Simulation summary

| crystal | functional | remark | result |
|---|---|---|---|
| Pm-3m ZrRu(110) on P213 RuSi(110) | r2SCAN+rVV10 | this method failed a lab check: work of separation | interfacial work of separation 4.51 J m⁻² |
| MgB-ended aluminium diboride-structured MgB2(10−14) covered by Cu(001) | r2SCAN+rVV10 | - | interfacial work of separation 2.58 J m⁻²; adhesion work (no more than twice the surface energy of the metal) 2.58 J m⁻²; contact angle θ 74 deg; equilibrium interfacial distance d0 1.43 angstrom |
| δ-MoN-structured MoN(10−10) covered by CuAu(101) | r2SCAN+rVV10 | - | interfacial work of separation 1.90 J m⁻²; adhesion work (no more than twice the surface energy of the metal) 1.90 J m⁻²; contact angle θ 69 deg; equilibrium interfacial distance d0 1.87 angstrom |
| Ni2Si(001) on Ag3Sn(001) | r2SCAN+rVV10 | - | interfacial work of separation 2.53 J m⁻²; shortest nearest-neighbour distance across the interface 2.57 angstrom; Φ(Ni2Si) − Φ(Ag3Sn) 0.31 eV |
| Ta2AlC(0001) on PbSe(100) | r2SCAN+rVV10 | this method failed a lab check: work of separation | interfacial work of separation 2.77 J m⁻² |
| MoSi2(001) on BaWO4(001) | r2SCAN+rVV10 | this method failed a lab check: work of separation | interfacial work of separation 0.95 J m⁻² |
| N-ended ε-Fe2N-structured Ta2N(11−21) covered by Na(110) | r2SCAN+rVV10 | - | interfacial work of separation 0.89 J m⁻²; adhesion work (no more than twice the surface energy of the metal) 0.53 J m⁻²; contact angle θ 0 deg; equilibrium interfacial distance d0 1.81 angstrom |
| β-W(110) on Cu6Sn5(100) | r2SCAN+rVV10 | - | interfacial work of separation 3.87 J m⁻²; shortest nearest-neighbour distance across the interface 2.61 angstrom; Φ(W) − Φ(Cu6Sn5) 0.26 eV |
| CoSi(110) on AcH2(110) | r2SCAN+rVV10 | - | interfacial work of separation 2.45 J m⁻²; shortest nearest-neighbour distance across the interface 1.79 angstrom; Φ(CoSi) − Φ(AcH2) 3.13 eV |
| AgGaS2(101) on CuAlSe2(101) | r2SCAN+rVV10 | - | interfacial work of separation 1.29 J m⁻²; smallest atom-to-atom distance between the two slabs 2.27 angstrom; interfacial dipole step Δ_dip 0.24 eV |
| orthorhombic perovskite-structured LaScO3(100) covered by La(111) | r2SCAN+rVV10 | this method failed a lab check: a work of adhesion's change between two substrates | interfacial work of separation 1.50 J m⁻²; adhesion work (no more than twice the surface energy of the metal) 1.50 J m⁻²; contact angle θ 41 deg |
| Pt(110) on Sc2Te3(001) | r2SCAN+rVV10 | this method failed a lab check: work of separation | interfacial work of separation 2.12 J m⁻² |